DFT results

According to transition-state theory on rev-vdW-DF2//r²SCAN+rVV10, H2 adsorbed on (0001)-oriented AlN (uppermost Al sites ¾ NH2, ¼ NH3) with N-bound MoO2Br left by HBr elimination between MoO2Br2 and a surface N-H group (slab cell with a surface area of 1.00 nm²) (remark: not checked against measurements; the polar slab has an unscreened field; the precursor's own reaction is doubtful) has a log10 k_des (k_des in s⁻¹) for desorption of the intact molecule at 150 °C of 12.7, a log10 k_des (k_des in s⁻¹) for desorption of the intact molecule at 250 °C of 12.7, a log10 k_des (k_des in s⁻¹) for desorption of the intact molecule at 350 °C of 12.7 and a log10 k_des (k_des in s⁻¹) for desorption of the intact molecule at 450 °C of 12.7.